[DFT-PBEsol] N2 Ta1 W1 [Pmm2], +1% biaxial strain in (010), no Poisson relaxation (remark: without LO-TO splitting): highest zone-center phonon frequency = 583 cm⁻¹
[PET-OMat-S (machine-learned potential)] Al3 As2 Sb1 [P3m1], +1% (10-10) biaxial strain (remark: without LO-TO splitting): highest zone-center phonon frequency = 347 cm⁻¹
[LAK] ordered MoS1.5Se0.5 [P3m1], +3% (0001) biaxial strain: mean electron effective mass = 0.59 electron masses
[MACE-MPA-0+D3(BJ) (machine-learned potential)] ordered WS1.5Te0.5 [Imm2], +1.6% (010) biaxial strain: energy relative to the unstrained cell = 6.758 meV/atom, mean in-plane stress, positive in tension = 3.402 GPa